Simulation summary

When alpha-PbF2 (space group Pnma) ((001)-plane biaxial strain: +1.2%) is calculated with DFT-PBEsol, the lowest zone-center optical phonon frequency (negative if imaginary) is 23.74 cm⁻¹, the average electronic part of the relative permittivity is 3.682 and the zero-frequency electronic refractive index (directional average) is 1.919. Experiment gives unstrained PbF2 (9-coordinated Pb, Pnma) a refractive index of 1.847 (at 589 nm, mean over crystal directions if anisotropic). Experiment gives unstrained PbF2 (phase not stated) an electronic permittivity of 3.08.
We ran PBE+D3(BJ) on WMo3S5Se3 (space group Pm) (uniaxially strained by +3% along [010]) and found that its unit-cell edge length a is 5.496 Å, its unit-cell parameter b is 3.294 Å, its c lattice constant is 12.36 Å, its density ρ is 6.450 g/cc, its average nearest-neighbor distance is 2.426 Å and its min. S–1NN distance is 2.386 Å.
We ran DFT-PBEsol on hafnium zirconium oxide (Hf3ZrO8) (space group Pmm2) and found that its unit-cell edge length a is 3.572 Å, its unit-cell parameter b is 7.142 Å, its c lattice constant is 5.169 Å, its density ρ is 9.504 g/cc, its average nearest-neighbor distance is 2.064 Å and its min. Hf–1NN distance is 2.061 Å.
We ran PET-OMat-S (machine-learned potential) on Ti2ZrCN2 (space group P3m1) (uniaxially strained by +2% along [1-100]) and found that its cell volume per atom is 10.8 Å³ per atom.